{"formula": "initially clean Si(111)-(2×2) adatom–rest-atom surface after adsorption of 1.3 H atoms per nm²", "case": "1.53 nm² slab cell", "xc": "r2SCAN+rVV10", "remark": "this method missed its lab check on level shifts", "valence band maximum of the slab relative to vacuum [eV]": -4.59, "conduction band minimum of the slab relative to vacuum [eV]": -4.35}
{"formula": "amorphous Si3N4 with 4.3 NH2 and 4.3 NH per nm²", "case": "inhibitor layer of ethanethiol (bound by EtSH + NH2* → C2H5S* + NH3), 1.16 nm² cell, 0.9 molecules per nm²", "xc": "r2SCAN+rVV10", "remark": "one patch of a glass that a learned potential made; the slab has a lower form; this layer may not form", "highest occupied level of the slab relative to vacuum [eV]": -4.72, "conduction band minimum of the slab relative to vacuum [eV]": -0.79}